## Cu12SnSi5O18 in P1
B3LYP results
volume: 14 Å³ per atom

## Sc3TaMo4O20 in P-1
r²SCAN+U results
energy of formation: -2.5 eV per atom

## C1 Re2 in P63/mmc
r²SCAN results
volume: 12 Å³ per atom

## Ba5 Ge4 S3 in P21/m
r²SCAN results
density: 4.53 g/cm³
energy above competing phases: 61 meV/atom
cohesive energy: 4.35 eV/atom

## Al2 Zr1 in Fd-3m, (211) facet
r²SCAN results
surface energy: 1.8 J/m²

## Cu1 O3 Ta1 in R-3c
r²SCAN+U results
density: 8.78 g/cm³
energy above competing phases: 47 meV/atom

## Cu4 Mg1 O5 in I4/m
r²SCAN+rVV10 results
volume: 10 Å³ per atom

## Al6 Ni1 O12 Ti1 in R3
r²SCAN results
density: 4.31 g/cm³
energy above competing phases: 25 meV/atom
cohesive energy: 6.33 eV/atom

## Mg2 P4 Si1 Sn1 in Pc
r²SCAN+rVV10 results
volume: 23 Å³ per atom

## Ce1 O8 Th3 in I-43m
r²SCAN results
energy of formation: -4.1 eV per atom

## As1 B2 P1 in I-42d
r²SCAN results
density: 4.19 g/cm³
energy above competing phases: 17 meV/atom
cohesive energy: 4.95 eV/atom

## As3 In3 Mg1 Te1 in C2/m
PBEsol results
net moment: 0.0 μB per atom